Computed values

DFT-r2SCAN run on rhombohedral BaTiO3, Mo interstitial (Mo(i)) (remark: this charge state isn't settled) finished: molybdenum Bader net charge at a total defect charge of 0 = 0.95 e